Relaxed structures from a DFT study of these cases:
- HfCl4 adsorbed on a full inhibitor layer of butanethiol (bound by BuSH + OH* → C4H9S* + H2O; 3.8 per nm²) on a disordered RuO2 layer on Ru(0001), with 3.8 OH per nm² (a model of ruthenium's native oxide)
- the reaction [C4H9S]* + HfCl4 → Cl* + [C4H9S]HfCl3 at a full inhibitor layer of butanethiol (bound by BuSH + OH* → C4H9S* + H2O; 3.8 per nm²) on a disordered RuO2 layer on Ru(0001), with 3.8 OH per nm² (a model of ruthenium's native oxide)
- HfCl4 adsorbed on a full inhibitor layer of butanethiol (bound by BuSH + OH* → C4H9S* + H2O; 3.8 per nm²), less one molecule per cell, on a disordered RuO2 layer on Ru(0001), with 3.8 OH per nm² (a model of ruthenium's native oxide)
- the reaction [C4H9S]* + HfCl4 → Cl* + [C4H9S]HfCl3 at a full inhibitor layer of butanethiol (bound by BuSH + OH* → C4H9S* + H2O; 3.8 per nm²), less one molecule per cell, on a disordered RuO2 layer on Ru(0001), with 3.8 OH per nm² (a model of ruthenium's native oxide)
- the reaction O-H* + HfCl4 → O-HfCl3* + HCl at a full inhibitor layer of butanethiol (bound by BuSH + OH* → C4H9S* + H2O; 3.8 per nm²), less one molecule per cell, on a disordered RuO2 layer on Ru(0001), with 3.8 OH per nm² (a model of ruthenium's native oxide)

They can include metastable forms and reference structures, such as a clean host or a free molecule. Learned potentials proposed many of the starting structures, and made any amorphous part.

A slab (C24H54O29Ru91S6, net moment 0.6 μB), relaxed in r2SCAN+rVV10 with the first 25 atoms held:
204
Lattice="13.485 0 0 -6.7425 11.6784 0 0 0 30" pbc="T T F"
Ru 1.348 0.779 6
Ru 4.045 0.779 6
Ru 6.742 0.779 6
Ru 9.439 0.779 6
Ru 12.136 0.779 6
Ru 0 3.114 6
Ru 2.697 3.114 6
Ru 5.394 3.114 6
Ru 8.091 3.114 6
Ru 10.788 3.114 6
Ru -1.349 5.45 6
Ru 1.348 5.45 6
Ru 4.045 5.45 6
Ru 6.742 5.45 6
Ru 9.439 5.45 6
Ru -2.697 7.786 6
Ru 0 7.786 6
Ru 2.697 7.786 6
Ru 5.394 7.786 6
Ru 8.091 7.786 6
Ru -4.046 10.121 6
Ru -1.349 10.121 6
Ru 1.348 10.121 6
Ru 4.045 10.121 6
Ru 6.742 10.121 6
Ru 0.011 1.551 8.045
Ru 5.39 1.557 8.03
Ru 1.345 3.899 8.037
Ru 6.738 3.877 8.022
Ru 9.417 3.886 8.024
Ru -2.668 6.221 8.022
Ru -0.022 6.238 8.045
Ru 5.396 6.227 8.048
Ru 8.089 6.252 8.031
Ru -4.046 8.55 8.039
Ru -1.342 8.572 8.044
Ru 1.354 8.568 8.03
Ru 6.749 8.567 8.032
Ru -5.377 10.917 8.048
Ru -2.71 10.889 8.043
Ru 8.086 1.533 8.072
Ru 10.771 1.538 8.071
Ru 2.687 1.569 8.08
Ru -1.356 3.902 8.059
Ru 4.044 3.898 8.062
Ru 2.725 6.234 8.051
Ru 4.073 8.592 8.075
Ru -0.013 10.896 8.068
Ru 2.709 10.881 8.088
Ru 5.388 10.907 8.068
Ru 9.447 5.431 10.017
Ru 1.346 5.521 10.043
Ru 6.674 0.759 10.142
Ru 12.162 0.817 10.109
Ru 4.054 0.871 10.149
Ru 8.103 3.027 10.108
Ru 5.383 3.091 10.096
Ru 10.723 3.096 10.057
Ru -0.026 3.164 10.068
Ru 6.781 5.397 10.051
Ru -2.689 7.723 10.078
Ru -0.004 7.795 10.112
Ru 2.764 7.792 10.101
Ru 8.171 7.774 10.149
Ru 1.242 10.025 10.142
Ru -3.997 10.052 10.111
Ru 6.817 10.258 10.075
Ru 1.309 0.836 10.171
Ru 9.414 0.861 10.221
Ru 2.608 3.161 10.169
Ru 4.098 5.474 10.152
Ru 5.416 7.7 10.157
Ru -1.323 10.118 10.176
Ru -1.297 5.444 10.263
Ru 4.247 10.067 10.292
O 2.591 10.742 11.393
O 8.871 2.186 11.782
O -0.674 4.149 11.774
O -2.759 9.805 11.824
O 9.544 5.007 11.905
O 4.049 1.36 12.034
O 6.835 5.104 11.986
O 1.226 5.947 12.034
O 6.596 0.615 12.114
O 11.951 1.131 12.077
O 2.248 3.417 12.115
O 5.575 7.498 12.118
O 2.957 7.944 12.062
O 1.32 0.977 12.22
O 8.43 7.619 12.193
Ru 6.828 8.965 12.239
O 5.084 9.988 12.235
Ru 4.149 3.306 12.339
O 4.154 5.332 12.346
Ru -3.877 11.509 12.346
Ru 6.512 11.4 12.495
Ru -0.254 7.342 12.607
Ru -2.979 7.909 12.618
Ru 1.659 9.325 12.639
Ru -2.167 5.287 12.792
Ru -0.831 10.454 12.789
Ru 7.226 2.282 12.937
O -5.356 10.256 12.903
Ru 8.24 5.766 13.145
Ru 0.873 4.42 13.212
Ru 2.667 6.426 13.343
Ru 5.811 6.085 13.379
O 5.573 3.087 13.452
O -1.387 8.599 13.492
O 10.978 3.601 13.718
Ru 12.025 1.935 13.821
O -0.55 5.732 13.804
O -3.403 6.396 13.821
O 1.228 7.797 13.799
O 0.71 10.454 13.788
O 8.075 3.949 13.88
O 0.158 2.895 13.953
O 10.278 1.259 14.249
S -2.479 11.368 14.236
O 7.249 6.581 14.554
H 4.194 10.699 14.62
Ru 9.304 2.749 14.687
S 4.365 7.371 14.702
H -3.724 9.348 14.674
S 13.051 0.103 14.862
S 2.373 4.71 14.915
S 7.4 1.548 15.144
C -3.117 10.026 15.288
C 4.925 10.746 15.429
H 5.345 9.747 15.553
H 4.424 2.084 15.731
H 6.369 3.634 15.75
H -2.256 9.466 15.658
H -2.138 4.9 15.795
H -0.07 6.569 15.835
H -4.696 11.307 15.985
H 1.49 7.285 16.099
H 2.295 10.779 16.109
C 6.434 2.656 16.234
H 9.251 6.195 16.187
C 1.434 5.156 16.432
H 4.363 5.673 16.402
C 4.381 6.764 16.421
C -3.958 10.617 16.405
H 0.689 4.358 16.527
C 0.8 6.534 16.493
H 8.207 8.924 16.514
H 10.903 0.677 16.629
C 5.074 2.098 16.609
S 9.745 3.369 16.747
C -2.667 4.849 16.747
C 4.298 11.273 16.71
H 6.49 6.791 16.8
H 5.186 1.058 16.934
H -2.825 6.967 16.881
H 3.45 7.115 16.871
C -3.496 6.105 16.988
C 2.938 10.638 16.986
H 7.069 2.762 17.119
H 5.71 8.341 17.067
H 3.052 9.554 17.118
H -3.318 11.205 17.07
H 2.394 2.297 17.229
H 2.159 5.022 17.242
C 5.59 7.26 17.204
C -4.672 9.532 17.199
H 4.316 3.948 17.386
H -1.174 8.311 17.406
H -1.93 4.689 17.54
H 0.426 9.035 17.464
H -3.928 8.855 17.63
H 4.969 11.104 17.559
C 4.416 2.909 17.719
C 0.406 6.92 17.915
C -0.226 8.305 17.948
H 7.205 10.806 17.887
H 8.918 0.658 18.082
C 3.047 2.362 18.104
C 2.284 11.256 18.215
H -0.287 6.181 18.332
C 9.292 6.153 18.345
C -5.546 10.112 18.302
H 8.619 7.014 18.356
H 1.294 10.84 18.406
H 3.132 1.358 18.525
H 8.651 5.271 18.451
H 5.071 2.934 18.598
H 1.295 6.901 18.558
C 5.442 6.965 18.699
H 2.556 2.992 18.848
H 5.148 5.918 18.836
H 7.399 9.331 18.842
H 3.445 7.806 18.979
H -0.42 8.642 18.969
H -4.946 10.665 19.029
H 2.893 11.096 19.109
H 6.422 7.065 19.174
H 4.76 8.931 19.3
H -2.596 7.129 19.44
C 4.45 7.887 19.399
C -3.237 6.248 19.528
H -2.588 5.372 19.598
H 9.705 6.323 20.472
H 4.376 7.659 20.464

A slab (C20ClH45O29Ru91S5, net moment 2.7 μB), relaxed in r2SCAN+rVV10 with the first 25 atoms held:
191
Lattice="13.485 0 0 -6.7425 11.6784 0 0 0 30" pbc="T T F"
Ru 1.348 0.779 6
Ru 4.045 0.779 6
Ru 6.742 0.779 6
Ru 9.439 0.779 6
Ru 12.136 0.779 6
Ru 0 3.114 6
Ru 2.697 3.114 6
Ru 5.394 3.114 6
Ru 8.091 3.114 6
Ru 10.788 3.114 6
Ru -1.349 5.45 6
Ru 1.348 5.45 6
Ru 4.045 5.45 6
Ru 6.742 5.45 6
Ru 9.439 5.45 6
Ru -2.697 7.786 6
Ru 0 7.786 6
Ru 2.697 7.786 6
Ru 5.394 7.786 6
Ru 8.091 7.786 6
Ru -4.046 10.121 6
Ru -1.349 10.121 6
Ru 1.348 10.121 6
Ru 4.045 10.121 6
Ru 6.742 10.121 6
Ru 5.387 1.56 8.034
Ru 1.341 3.902 8.028
Ru 6.743 3.869 8.046
Ru 9.426 3.866 8.029
Ru -2.675 6.23 8.008
Ru -0.016 6.247 8.029
Ru 5.391 6.228 8.048
Ru 8.083 6.249 8.025
Ru -4.047 8.549 8.04
Ru -1.346 8.57 8.044
Ru 1.354 8.568 8.034
Ru 6.747 8.56 8.02
Ru -5.371 10.919 8.039
Ru -2.708 10.892 8.04
Ru 0.007 1.539 8.061
Ru 8.091 1.538 8.084
Ru 10.774 1.534 8.097
Ru 2.679 1.562 8.074
Ru -1.365 3.891 8.056
Ru 4.044 3.901 8.057
Ru 2.724 6.239 8.054
Ru 4.069 8.594 8.081
Ru -0.011 10.901 8.073
Ru 2.713 10.888 8.102
Ru 5.388 10.912 8.067
Ru 9.432 5.433 9.986
Ru 1.338 5.524 10.034
Ru 6.83 10.202 10.04
Ru 6.656 0.763 10.143
Ru 4.04 0.876 10.147
Ru 8.113 3.043 10.132
Ru 5.376 3.093 10.113
Ru 10.744 3.088 10.102
Ru -0.022 3.172 10.065
Ru 2.603 3.165 10.132
Ru 6.767 5.406 10.053
Ru -2.696 7.728 10.077
Ru -0.02 7.795 10.111
Ru 2.761 7.796 10.114
Ru 8.157 7.783 10.144
Ru -3.979 10.048 10.112
Ru 1.241 10.023 10.145
Ru 1.313 0.825 10.187
Ru 9.404 0.844 10.248
Ru 12.169 0.833 10.169
Ru -1.301 5.451 10.165
Ru 4.084 5.476 10.15
Ru 5.412 7.712 10.157
Ru -1.317 10.118 10.155
Ru 4.25 10.071 10.29
O 2.578 10.726 11.408
O -0.638 4.269 11.703
O -2.791 9.793 11.85
O 8.724 2.059 11.913
O 9.443 5.147 11.864
O 4.023 1.382 12.036
O 6.762 5.149 11.988
O 1.197 5.99 12.033
O 6.454 0.585 12.101
O 12.106 1.126 12.141
O 2.238 3.43 12.087
O 5.532 7.524 12.126
O 2.938 7.949 12.09
O 1.365 0.991 12.233
O 8.405 7.609 12.211
Ru 6.832 8.952 12.234
O 5.113 10.015 12.212
O 4.112 5.342 12.346
Ru 4.123 3.319 12.352
Ru 6.593 11.369 12.422
Ru -3.844 11.513 12.363
Ru -0.302 7.381 12.636
Ru -3.026 7.916 12.645
Ru -2.207 5.391 12.67
Ru 1.629 9.317 12.655
O 10.838 3.427 12.812
Ru -0.883 10.439 12.811
Ru 6.951 2.335 12.891
O -5.324 10.222 12.903
Ru 0.838 4.439 13.157
Ru 8.165 5.789 13.164
Ru 5.74 6.117 13.389
Ru 2.626 6.414 13.357
O -1.451 8.599 13.559
O 5.407 3.149 13.653
O 8.047 3.927 13.743
O -0.62 5.724 13.742
Ru 9.383 2.494 13.827
O -3.438 6.367 13.823
O 1.198 7.786 13.83
O 0.656 10.421 13.808
Ru 11.811 2.024 13.855
O -0.068 2.997 13.93
O 10.298 0.848 14.037
S -2.477 11.406 14.269
H 4.441 10.415 14.483
O 7.186 6.572 14.586
S 13.055 0.173 14.778
S 4.296 7.35 14.754
H -3.817 9.469 14.787
S 7.549 1.433 14.93
S 2.35 4.636 14.877
C 5.093 10.62 15.332
C -3.171 10.133 15.371
H 5.67 9.715 15.535
H 0.003 6.383 15.64
H 2.415 10.457 15.686
Cl 10.662 3.152 15.759
H 6.849 3.571 15.785
H -2.341 9.546 15.767
H 4.885 2.005 15.944
H -4.571 11.638 15.997
C 6.935 2.57 16.214
H 4.666 5.541 16.276
H 0.677 4.111 16.421
C 1.385 4.948 16.405
C 4.43 6.599 16.412
H 10.81 0.46 16.459
C 0.653 6.272 16.507
H 1.357 7.11 16.471
H 7.901 9.442 16.502
C -3.967 10.847 16.453
C 4.282 11.07 16.542
C 2.952 10.325 16.631
H 6.407 7.414 16.655
H 3.126 9.248 16.739
C 5.613 2.044 16.759
H 3.451 6.672 16.892
H -1.817 7.471 16.887
H 7.712 2.589 16.985
H 5.751 1.013 17.107
H -3.276 11.339 17.145
H 2.094 4.799 17.227
C 5.496 7.297 17.248
C -4.898 9.914 17.215
H 4.894 3.913 17.52
H 5.149 8.301 17.518
H 4.862 10.933 17.461
H 3.002 2.251 17.645
H -0.562 8.484 17.605
H 8.642 0.222 17.672
C -1.129 7.557 17.731
H -4.324 9.101 17.673
C -0.2 6.35 17.771
H 1.122 10.321 17.803
C 2.089 10.829 17.779
H -6.226 11.509 17.816
C 5.056 2.898 17.891
H -0.799 5.437 17.855
H 6.289 5.554 18.208
C -5.683 10.679 18.273
C 3.747 2.347 18.439
C 5.813 6.493 18.507
H -1.72 7.644 18.645
H 5.795 2.982 18.696
H 0.44 6.387 18.66
H 2.575 10.675 18.746
H 7.079 10.041 18.782
H 3.89 1.356 18.877
H 4.881 6.217 19.015
H 7.65 7.538 18.977
H -5.014 11.097 19.029
H 3.333 2.995 19.214
C 6.723 7.238 19.471
H 6.239 8.141 19.849
H 6.986 6.618 20.329

A slab (C20Cl4H46HfO30Ru91S5, net moment 2 μB), relaxed in r2SCAN+rVV10 with the first 25 atoms held:
197
Lattice="13.485 0 0 -6.7425 11.6784 0 0 0 27.5" pbc="T T F"
Ru 1.348 0.779 6
Ru 4.045 0.779 6
Ru 6.742 0.779 6
Ru 9.439 0.779 6
Ru 12.136 0.779 6
Ru 0 3.114 6
Ru 2.697 3.114 6
Ru 5.394 3.114 6
Ru 8.091 3.114 6
Ru 10.788 3.114 6
Ru -1.349 5.45 6
Ru 1.348 5.45 6
Ru 4.045 5.45 6
Ru 6.742 5.45 6
Ru 9.439 5.45 6
Ru -2.697 7.786 6
Ru 0 7.786 6
Ru 2.697 7.786 6
Ru 5.394 7.786 6
Ru 8.091 7.786 6
Ru -4.046 10.121 6
Ru -1.349 10.121 6
Ru 1.348 10.121 6
Ru 4.045 10.121 6
Ru 6.742 10.121 6
Ru 5.389 1.558 8.035
Ru 1.347 3.896 8.028
Ru 6.741 3.87 8.022
Ru 9.42 3.874 8.028
Ru -2.673 6.232 8.008
Ru -0.017 6.245 8.031
Ru 2.72 6.243 8.038
Ru 5.396 6.238 8.037
Ru 8.092 6.26 8.024
Ru -4.049 8.551 8.045
Ru -1.342 8.57 8.048
Ru 1.353 8.568 8.036
Ru 6.747 8.566 8.045
Ru -5.376 10.915 8.048
Ru -2.707 10.891 8.044
Ru 0.001 1.547 8.057
Ru 8.095 1.535 8.078
Ru 10.773 1.53 8.086
Ru 2.682 1.569 8.082
Ru -1.359 3.896 8.055
Ru 4.043 3.897 8.057
Ru 4.079 8.593 8.08
Ru -0.01 10.898 8.075
Ru 2.717 10.887 8.098
Ru 5.397 10.904 8.071
Ru 6.777 5.398 10.017
Ru 1.346 5.518 10.024
Ru 9.444 5.451 9.991
Ru 6.668 0.76 10.14
Ru 4.038 0.863 10.15
Ru 8.099 3.019 10.14
Ru 5.397 3.089 10.101
Ru 10.743 3.089 10.072
Ru -0.027 3.18 10.072
Ru 4.085 5.469 10.102
Ru -2.694 7.732 10.081
Ru -0.014 7.792 10.122
Ru 2.774 7.794 10.102
Ru 1.246 10.022 10.145
Ru -3.989 10.059 10.113
Ru 6.831 10.26 10.091
Ru 1.305 0.84 10.167
Ru 12.176 0.829 10.176
Ru 9.406 0.851 10.244
Ru 2.624 3.179 10.156
Ru -1.3 5.457 10.169
Ru 5.423 7.694 10.176
Ru 8.168 7.787 10.172
Ru -1.318 10.11 10.166
Ru 4.255 10.053 10.299
O 2.59 10.726 11.402
O -0.664 4.277 11.717
O -2.767 9.838 11.847
O 8.79 2.114 11.886
O 6.919 4.961 11.945
O 9.503 5.166 11.871
O 1.209 5.988 12.021
O 6.478 0.645 12.08
O 12.009 1.166 12.13
O 4.033 1.329 12.057
O 2.275 3.365 12.114
O 5.633 7.387 12.148
O 3.008 7.939 12.08
O 1.264 1.002 12.2
O 4.087 5.256 12.203
O 8.392 7.596 12.243
O 5.049 9.958 12.241
Ru 6.809 8.905 12.299
Ru -3.941 11.517 12.32
Ru 4.18 3.208 12.382
Ru 6.46 11.376 12.435
Ru -3.025 7.962 12.644
Ru 1.677 9.302 12.648
Ru -2.168 5.437 12.703
Ru -0.259 7.409 12.657
Ru 6.97 2.505 12.834
O -5.392 10.318 12.833
Ru -0.851 10.489 12.815
O 10.9 3.58 13.185
Ru 0.86 4.449 13.179
Ru 8.229 5.736 13.192
Ru 5.727 5.752 13.223
Ru 2.663 6.357 13.241
O -1.424 8.632 13.529
O 5.519 3.61 13.635
O 8.145 3.865 13.805
O -0.561 5.765 13.788
O -3.44 6.424 13.834
O 1.287 7.75 13.82
O 0.676 10.373 13.8
O 0.034 2.993 13.943
Ru 11.887 2.046 13.986
Ru 9.486 2.442 13.953
H 4.518 7.807 14.036
O 10.412 0.792 14.19
S -2.537 11.452 14.235
O 4.391 6.909 14.4
S 7.511 1.353 14.733
O 6.988 6.13 14.721
S 2.401 4.691 14.84
Cl 6.663 8.93 14.806
H -3.414 9.27 14.788
S -0.192 0.387 14.885
H -2.689 5.086 15.386
C -3.092 10.146 15.364
H -1.034 9.687 15.81
S 10.722 2.738 15.927
H -3.984 10.54 15.859
H 7.205 3.339 16.046
H 0.67 5.898 15.966
H 5.802 2.268 16.083
C 6.893 2.299 16.149
H 4.527 11.572 16.089
Hf 5.827 6.962 16.182
C -2.548 4.502 16.293
C 1.575 5.385 16.302
H -2.391 7.687 16.298
C -1.984 9.782 16.345
C 5.588 11.47 16.32
H 5.8 10.415 16.456
H -1.507 4.611 16.612
H 2.273 6.121 16.709
H 0.612 3.535 16.811
Cl 4.964 4.932 17.05
H 8.94 4.788 17.055
Cl 4.093 8.363 17.098
C -2.287 8.47 17.059
H -1.862 10.594 17.071
C 1.292 4.254 17.282
H 7.104 0.582 17.434
H -0.763 1.642 17.386
C 7.404 1.637 17.422
H 8.5 1.644 17.421
C 9.974 4.936 17.39
H 2.225 3.716 17.482
H -3.397 6.018 17.505
H -0.235 7.959 17.543
C 12.735 0.562 17.571
H -3.254 8.539 17.567
H 0.28 0.305 17.844
Cl 7.486 7.418 17.792
C -1.194 8.096 18.049
H 10.767 0.503 18.422
H -0.226 5.292 18.404
H 7.153 3.395 18.631
C 0.709 4.757 18.601
H -1.435 7.169 18.574
C 11.788 0.237 18.723
H 5.795 2.301 18.688
C 6.889 2.335 18.676
H 9.929 3.196 18.665
C 10.202 4.254 18.735
H -1.062 8.874 18.804
H 1.867 6.589 18.854
H 5.041 10.835 18.895
H -2.211 4.272 18.965
H 0.442 3.886 19.209
C 1.656 5.659 19.384
H 8.359 4.951 19.65
H 2.612 5.161 19.56
H 12.142 2.058 19.846
C 7.448 1.706 19.945
C 9.429 4.921 19.863
H 7.171 0.652 20.016
C 12.16 0.976 20.001
H 8.54 1.761 19.962
H 9.756 5.955 19.999
H -0.321 0.705 20.335
H 1.229 5.924 20.352
H 11.466 0.745 20.811
H 7.076 2.213 20.837
H 9.572 4.395 20.808

A slab (C20Cl4H46HfO30Ru91S5, net moment 2.8 μB), relaxed in r2SCAN+rVV10 with the first 25 atoms held:
197
Lattice="13.485 0 0 -6.7425 11.6784 0 0 0 27.5" pbc="T T F"
Ru 1.348 0.779 6
Ru 4.045 0.779 6
Ru 6.742 0.779 6
Ru 9.439 0.779 6
Ru 12.136 0.779 6
Ru 0 3.114 6
Ru 2.697 3.114 6
Ru 5.394 3.114 6
Ru 8.091 3.114 6
Ru 10.788 3.114 6
Ru -1.349 5.45 6
Ru 1.348 5.45 6
Ru 4.045 5.45 6
Ru 6.742 5.45 6
Ru 9.439 5.45 6
Ru -2.697 7.786 6
Ru 0 7.786 6
Ru 2.697 7.786 6
Ru 5.394 7.786 6
Ru 8.091 7.786 6
Ru -4.046 10.121 6
Ru -1.349 10.121 6
Ru 1.348 10.121 6
Ru 4.045 10.121 6
Ru 6.742 10.121 6
Ru 5.389 1.558 8.044
Ru 1.344 3.893 8.026
Ru 6.741 3.861 8.027
Ru 9.419 3.868 8.028
Ru -2.673 6.229 8.005
Ru -0.018 6.244 8.024
Ru 2.721 6.24 8.038
Ru 5.391 6.239 8.038
Ru 8.09 6.255 8.013
Ru -4.047 8.552 8.039
Ru -1.348 8.569 8.045
Ru 1.353 8.575 8.041
Ru 6.74 8.563 8.031
Ru -5.372 10.918 8.044
Ru -2.706 10.897 8.04
Ru -0.001 1.545 8.058
Ru 8.092 1.536 8.09
Ru 10.772 1.528 8.098
Ru 2.684 1.566 8.078
Ru -1.361 3.893 8.054
Ru 4.047 3.897 8.059
Ru 4.076 8.593 8.088
Ru 0 10.899 8.084
Ru 2.713 10.888 8.091
Ru 5.39 10.91 8.071
Ru 6.775 5.404 10.01
Ru 9.44 5.439 9.982
Ru 1.342 5.515 10.018
Ru 5.391 3.087 10.121
Ru 10.741 3.088 10.081
Ru -0.026 3.17 10.07
Ru 2.62 3.172 10.15
Ru 4.082 5.47 10.117
Ru -2.703 7.724 10.078
Ru -0.014 7.795 10.109
Ru 2.755 7.785 10.103
Ru 8.158 7.777 10.136
Ru -3.986 10.064 10.104
Ru -1.326 10.126 10.145
Ru 6.831 10.23 10.065
Ru 1.309 0.828 10.154
Ru 6.664 0.754 10.16
Ru 12.171 0.829 10.19
Ru 4.04 0.858 10.152
Ru 8.104 3.017 10.163
Ru -1.303 5.46 10.167
Ru 5.401 7.692 10.196
Ru 1.242 10.015 10.187
Ru 9.405 0.84 10.26
Ru 4.239 10.063 10.299
O 2.595 10.737 11.415
O -0.691 4.254 11.706
O 8.766 2.103 11.918
O 6.859 5.098 11.929
O 9.5 5.137 11.862
O -2.765 9.806 11.855
O 1.192 5.957 12.004
O 6.478 0.614 12.102
O 4.02 1.31 12.067
O 2.257 3.346 12.1
O 2.932 7.907 12.061
O 1.283 0.945 12.198
O 11.989 1.113 12.162
O 4.079 5.256 12.247
O 5.57 7.441 12.189
O 8.4 7.607 12.191
Ru 6.804 8.925 12.226
O 5.061 9.944 12.216
Ru 4.159 3.21 12.387
Ru -3.929 11.484 12.363
Ru 6.473 11.351 12.455
Ru -0.281 7.38 12.61
Ru -3.028 7.931 12.637
Ru -2.182 5.426 12.686
Ru 1.684 9.281 12.747
Ru 6.978 2.421 12.842
Ru -0.933 10.405 12.78
O -5.402 10.211 12.901
O 10.894 3.541 13.135
Ru 0.832 4.412 13.147
Ru 8.189 5.789 13.154
Ru 5.724 5.867 13.278
Ru 2.634 6.318 13.27
O -1.42 8.589 13.536
O 5.536 3.584 13.581
O 8.125 3.929 13.745
O -0.566 5.735 13.764
O -3.444 6.404 13.823
O 1.213 7.712 13.803
O 0.013 2.95 13.937
O 0.597 10.482 13.946
Ru 11.851 2.036 14.017
Ru 9.466 2.523 14.004
O 10.346 0.857 14.309
S -2.578 11.299 14.269
O 7.095 6.528 14.496
O 4.285 6.716 14.454
H 4.393 7.679 14.511
H -3.733 9.207 14.617
Cl 3.214 9.656 14.602
S -0.137 0.336 14.779
S 2.356 4.607 14.831
S 7.469 1.579 14.951
C -3.155 9.884 15.263
H -1.997 5.077 15.365
H -2.258 9.359 15.591
H 6.323 9.888 15.78
H 4.81 10.815 15.806
H 9.01 5.213 15.944
Hf 1.146 10.621 15.886
S 10.747 2.852 15.958
H 4.942 3.525 15.974
H 7.285 3.715 15.959
H 0.695 5.843 16.037
H -4.939 10.76 16.027
C 5.878 10.87 15.983
H 4.986 1.788 16.115
C -2.433 4.619 16.25
C 6.923 2.732 16.259
C 1.404 5.061 16.314
C -4.018 10.332 16.424
C 5.416 2.706 16.518
H 0.844 4.143 16.536
C 9.789 5.338 16.703
H -3.468 6.408 16.719
Cl 0.813 8.455 16.73
H -4.761 8.343 16.791
H -1.674 4.626 17.04
H -3.508 11.128 16.972
H 7.487 2.392 17.133
Cl -0.766 11.258 17.152
Cl 9.409 0.004 17.366
H 3.241 4.867 17.413
H 2.601 6.497 17.376
C -4.321 9.167 17.368
C 6.156 11.318 17.412
C 2.317 5.446 17.475
H -2.293 8.344 17.509
H -6.266 11.543 17.55
H 12.35 0.567 17.606
H 2.939 2.688 17.611
H 7.197 5.417 17.654
C 5.077 2.795 18.009
H 9.12 3.812 18.071
C 9.264 4.898 18.064
H -5.091 9.49 18.073
H 3.655 1.182 18.169
C -3.106 8.685 18.155
H 6.243 9.308 18.178
C 3.677 2.266 18.298
H 4.656 10.041 18.273
H 5.178 3.83 18.352
C 7.956 5.593 18.422
H -0.327 5.939 18.354
C 5.721 10.243 18.407
H 8.091 6.674 18.495
H 5.801 2.208 18.583
H 10.023 5.106 18.828
C 1.662 5.182 18.833
H -3.37 7.857 18.816
H -2.702 9.49 18.772
H 1.393 4.121 18.885
C 0.434 6.034 19.132
H 0.691 7.091 19.198
H 3.36 2.491 19.317
H 7.562 5.238 19.375
H 2.411 5.343 19.614
C 5.995 10.656 19.846
H 7.059 10.852 20.004
H -0.022 5.735 20.078
H 5.449 11.568 20.098
H 5.689 9.88 20.548
